Computed values

[SevenNet-0 (machine-learned potential)] Bi6WO12 (space group R-3) (remark: without LO-TO splitting): highest-frequency Γ mode without LO–TO splitting = 737 cm-1